Calculations on titanium orthosilicate in F$\bar{4}$3m, cubic with GW (G0W0@PBE) yield a calculated band gap E$_{g}$ of 7.0 eV.
With revTPSS, we obtain for zinc blende SnGe (remark: doubtful) an electronic DOS in a window of about ±0.2 eV centered on the Fermi energy of 0.037 states/eV per atom.
With MACE-MPA-0 (machine-learned potential), we obtain for Mg$_{2}$In$_{3}$As$_{3}$ in P4mm, tetragonal a volume of 23 Å3/atom.
Calculations on BeCdSSe in R3m, rhombohedral with PET-MAD-S 1.6+D3(BJ) (machine-learned potential) yield a volume of 21 Å3/atom.
Calculations on YSc$_{2}$AlN$_{4}$ in I4/mmm, tetragonal with PET-OMat-S (machine-learned potential) yield a C44 of 139.4 GPa.
With r²SCAN, we obtain for VRh2O6 in P42/mnm a total magnetic moment per atom of 0.0 Bohr magnetons per atom.
With MACE-MPA-0 (machine-learned potential), we obtain for Sr$_{2}$ScNbO$_{6}$ in P4/mmm, tetragonal a volume of 14 Å3/atom.
Calculations on ZrPtSiP in P4/nmm, tetragonal with MACE-MPA-0 (machine-learned potential) (remark: without LO-TO splitting) yield a highest Γ-point phonon frequency of 266 cm⁻¹.
With DFT-LDA, we obtain for HfTi$_{2}$N$_{2}$O in I4mm, tetragonal (under biaxial strain of -3% in the (001) plane) a volume of 10 Å3/atom.
With PET-OMAD-S (machine-learned potential), we obtain for K$_{5}$Cl$_{4}$I in P4/mmm, tetragonal a volume of 32 Å3/atom.
Calculations on YBi$_{2}$ in Cmce, orthorhombic with GGA-PBEsol yield a volume of 29 Å3/atom.
Calculations on CuAuGe$_{2}$ in Pmn2$_{1}$, orthorhombic with PET-OMat-S (machine-learned potential) yield a heat of formation of 0.1 eV atom⁻¹.